Calculated properties

Compound & System & Theory & Remark & Adsorption energy before reaction (negative if bound) [eV] \\
\hline
alpha-cristobalite SiO2 (101) surface, single silanol coverage 4.9 /nm² & reaction O-Ta(NMe2)4* + H → O-Ta(NMe2)3* + HNMe2 (ligand's removal by a hydrogen atom; following O-H* + Ta(NMe2)5 → O-Ta(NMe2)4* + HNMe2; the grafted Ta is bonded to one O of the surface), surface cell area 1.63 nm² & HSE06-D3(BJ)//r²SCAN+rVV10 & not checked against measurements; an electron probably moves on adsorption; the surface has already gained unpaired spins & -0.65 \\